| Formula | Theory | Common logarithm of the rate constant of the forward reaction in s⁻¹ per site, at 200 °C and unit coverages | Common logarithm of the rate constant of the forward reaction in s⁻¹ per site, at 300 °C and unit coverages | Common logarithm of the rate constant of the forward reaction in s⁻¹ per site, at 400 °C and unit coverages | Common logarithm of the rate constant of the back reaction in s⁻¹ per site, at 300 °C and unit coverages |
|---|---|---|---|---|---|
| the reaction MoF5* + Si* → MoF4* + SiF* on Mo(110) | harmonic transition-state theory on RPBE//rev-vdW-DF2 | 5.1 | 6.5 | 7.5 | -1.5 |